HSE06 hybrid DFT predicts that K4Re2OCl10 (Fmmm, No. 69) (remark: not the ground state; doubtful) has a theoretical widest gap near the Fermi level of 1.167 eV.
HSEsol predicts that V substituting for Cu in Cu2HgSiS4 (Pmn21) (1 in 8) has a theoretical widest gap near the Fermi level of 0.445 eV, a theoretical gap between filled and empty levels of 0.290 eV, a net spin moment of the cell of 2 μB and a largest spin moment on one atom of 2.416 μB.